Calculated properties

Zr$_3$Mn$_2$Au (space group P4/mmm, tetragonal); DFT-r2SCAN; optical reflectivity R at 450 nm 45 %; optical reflectivity R at 550 nm 54 %; optical reflectivity R at 633 nm 58 %; optical reflectivity R at 650 nm 58 %